Q: What does B2GP-PLYP-D3(BJ)//ωB97X-D3(BJ) give for the gas-phase dissociative ionization e⁻ + VCpF → VCp + F⁺ + 2 e⁻ (remark: not checked against measurements)?
A: The 0 K thermochemical limit for the reaction is 24.00 eV.

Q: What does CCSD(T)//ωB97X-D3(BJ) give for the gas-phase dissociative ionization e⁻ + Si(NEtMe)(OMe)2 → Si(NEtMe)(OMe)⁺ + OCH3 + 2 e⁻ (remark: not checked against measurements)?
A: The 0 K thermochemical limit for the reaction is 10.75 eV.